Computed values

Task: estimate the PBE result for SnZn$_2$GeO$_6$ (R3) (at 4 GPa).
Answer: computed smallest direct gap 1.911 eV

Task: estimate the PBE result for SnTiBa$_2$O$_6$ (P4/mmm).
Answer: computed smallest direct gap 2.946 eV